First-principles data

Ta₃Cu (space group P4/mmm, #123) / HSE06 / density of states within about 0.2 eV of the Fermi level 0.661 states/eV per atom / mean Fermi velocity 4.487 10⁵ m/s / shear modulus (Hill average) 61.76 GPa / Young's modulus (Hill average) 167.2 GPa / elastic constant C11 259.8 GPa / elastic constant C12 184.8 GPa
In3Ga2P3Bi2 (space group R3m) / PBEsol+D3(BJ) / density of states within about 0.2 eV of the Fermi level 0.212 states/eV per atom
VWP₂ (space group P3̄m1, #164) / PBEsol / density of states within about 0.2 eV of the Fermi level 0.439 states/eV per atom / mean Fermi velocity 4.241 10⁵ m/s / shear modulus (Hill average) 158.3 GPa / Young's modulus (Hill average) 384.1 GPa / elastic constant C11 343.7 GPa / elastic constant C12 114.6 GPa
TaNiP (space group P63/mmc) / HSE06 / density of states within about 0.2 eV of the Fermi level 0.234 states/eV per atom / shear modulus (Hill average) 106.6 GPa / Young's modulus (Hill average) 279.8 GPa / elastic constant C11 411.0 GPa / elastic constant C12 244.9 GPa / elastic constant C13 158.9 GPa
HfPdAgAl (space group F4̄3m, #216) / HISS / density of states within about 0.2 eV of the Fermi level 0.278 states/eV per atom / mean Fermi velocity 6.852 10⁵ m/s
HfPbSe₃Te (space group P3m1, #156), (0001) in-plane biaxial strain of +1.6% / rVV10 / density of states within about 0.2 eV of the Fermi level 0.316 states/eV per atom / energy relative to the unstrained cell 3.685 meV/atom / mean in-plane stress, positive in tension 1.283 GPa
HfV₂C₂ (space group R3̄m, #166) / OFR2 / density of states within about 0.2 eV of the Fermi level 0.405 states/eV per atom
LaPdCuZn (space group R3m, #160), (112̄0) in-plane biaxial strain of -2.4% / HISS / density of states within about 0.2 eV of the Fermi level 0.446 states/eV per atom / mean Fermi velocity 6.307 10⁵ m/s / mean in-plane stress, positive in tension -3.269 GPa
Ca₂YMg₃ (space group P4/mmm, #123) / PBEsol / density of states within about 0.2 eV of the Fermi level 1.050 states/eV per atom / shear modulus (Hill average) 15.74 GPa / Young's modulus (Hill average) 40.39 GPa / elastic constant C11 39.40 GPa / elastic constant C12 26.68 GPa / elastic constant C13 27.33 GPa
V₂NbSb (space group Ama2, #40), constrained to the Ti₂NbSb lattice / TM / density of states within about 0.2 eV of the Fermi level 0.695 states/eV per atom
WC-type MoN (space group P-6m2), +1.2% shear strain between [11-20] and [0001] / LDA+SOC / density of states within about 0.2 eV of the Fermi level 0.551 states/eV per atom / mean Fermi velocity 6.158 10⁵ m/s
Y₄SbP₂Se (space group P2/m, #10) / PBEsol / density of states within about 0.2 eV of the Fermi level 0.246 states/eV per atom / shear modulus (Hill average) 53.40 GPa / Young's modulus (Hill average) 131.8 GPa / Poisson's ratio (Hill average) 0.235 / longitudinal speed of sound in a polycrystal 5.352 km/s / transverse speed of sound in a polycrystal 3.151 km/s
CaGeN (space group P4/nmm, #129), ε_[001] = +1%, uniaxial / LDA / density of states within about 0.2 eV of the Fermi level 0.177 states/eV per atom
Hf₂Mo (space group P4/mmm, #123), constrained to the Ta₂Mo lattice / PBEsol / density of states within about 0.2 eV of the Fermi level 1.329 states/eV per atom / Drude plasma energy (mean over directions) 6.090 eV / Drude plasma energy (in the basal plane) 6.634 eV / Drude plasma energy (along c) 4.819 eV / resistivity times mean free path, ρλ (mean over directions) 5.719 10⁻¹⁶ Ω m² / resistivity times mean free path, ρλ (in the basal plane) 4.813 10⁻¹⁶ Ω m²
NaZr₂PTe₂ (space group R3̄m, #166) / TPSS / density of states within about 0.2 eV of the Fermi level 0.291 states/eV per atom
MgAgNiAl (space group F4̄3m, #216) / r2SCAN / density of states within about 0.2 eV of the Fermi level 0.357 states/eV per atom / mean Fermi velocity 9.009 10⁵ m/s / Drude plasma energy (mean over directions) 7.332 eV / resistivity times mean free path, ρλ (mean over directions) 8.536 10⁻¹⁶ Ω m²